the gas-phase reaction ZnEt2(NCMe) → ZnEt2 + MeCN (NCMe: acetonitrile) was studied in ωB97M-V//PBE0-D3(BJ) (remark: not checked against measurements; a ligand is only loosely held), where its Gibbs energy of reaction at 298 K and 1 bar equals -16 kJ/mol.